compound; symmetry; case; functional; volume [Å³/atom]
Ti₅CN₄; I4/m; biaxial ε∥ = +0.8%, (001) plane; GFN1-xTB (tight binding); 9.4